We ran DFT-HSE06 on N on O's site near the interface of Al2O3 on Al0.25Ga0.75N(0001) (2.8 Å into the amorphous Al2O3 from interface 1, the Ga face, (0001), of Al0.25Ga0.75N against Al2O3, at a site bonded to 4 Al) (remark: one site in one model; a metastable level; this method missed its lab check) and found that its thermodynamic charge transition level ε(0/-1) referenced to the Al0.25Ga0.75N valence band maximum is 0.89 eV, its distance below the Al0.25Ga0.75N CBM of the Fermi level at which charge states 0 and -1 have equal formation energy is 2.83 eV, its trap energy ET − EV for the 0/-1 transition, with respect to the a-Al2O3 valence band is 1.33 eV and its E_CBM(a-Al2O3) − ε(0/-1) is 4.11 eV.
We ran HISS on V_Ga near the interface of SiO2 on polar Al0.25Ga0.75N surfaces (0.8 Å into the Al0.25Ga0.75N from interface 1, the metal face, (0001), of Al0.25Ga0.75N against SiO2, at a site bonded to 3 N + 1 O) (remark: one site in one model; a metastable level in HSE06; includes a wider rearrangement of the stack; the same calculation in HSE06 missed its lab check) and found that its thermodynamic charge transition level ε(+1/0) referenced to the Al0.25Ga0.75N valence band maximum is 2.84 eV.
We ran HISS on Ga_Si near the Si3N4/Al0.25Ga0.75N heterointerface on the polar faces (interface 1, a-Si3N4 on the metal face of Al0.25Ga0.75N(0001), 1.9 Å into the Si3N4, site coordinated by 4 N) (remark: one site in one model; includes a wider rearrangement of the stack; involves a charge at which the stack's own anions bond to each other; the defect moves or rebonds away from this site; the same calculation in HSE06 missed its lab check) and found that its thermodynamic charge transition level ε(+1/-1) referenced to the Al0.25Ga0.75N valence band maximum is 1.97 eV.